Simulation summary

the tetragonal Cr-Fe-Ir compound CrFe$_3$Ir$_4$ (100) surface (I4/mmm, no. 139) (3.7 Å thick) was studied in r²SCAN+SOC (remark: doubtful), where its vacuum work function equals 4.97 eV.

the rhombohedral Nb-Co-Ni compound NbCo$_2$Ni (0001) surface (R$\bar{3}$m, no. 166) (18.5 Å thick) was studied in DFT-LDA (remark: doubtful), where its vacuum work function equals 4.82 eV.

Within DFT (PBEsol), the (11-20) surface of BaSrIrGa (R3m) (6.5 Å film) is found to have a vacuum work function of 2.75 eV.

Within SCAN+rVV10, the (100) surface plane of tetragonal SrMnSb$_2$ (strontium manganese antimonide) (P4/nmm, no. 129) (4.4 Å thick) (remark: not the ground state; doubtful) is found to have a vacuum work function of 4.01 eV.

A (100) film of Fe3Ir (about 8 Å thick ({0001} on the underlying hexagonal axes)) was studied in r2SCAN meta-GGA (remark: doubtful), where its vacuum work function equals 4.98 eV.

the orthorhombic Sc-Zr-Rh compound ScZr$_5$Rh$_6$ (010) surface (Cmmm, no. 65) (20.7 Å thick) was studied in HSEsol, where its vacuum work function equals 4.02 eV.

A two-dimensional (2D) nanosheet of rhombohedral Pd$_2$PtTe$_3$Se$_3$ (R3, no. 146) (number of layers: 3) was studied in rVV10 (remark: doubtful), where its vacuum work function equals 4.69 eV.

Within r²SCAN+rVV10, the orthorhombic Ba-Co-Ga compound BaCo$_2$Ga$_5$ (100) surface (Immm, no. 71) (8.1 Å thick) is found to have a vacuum work function of 3.83 eV.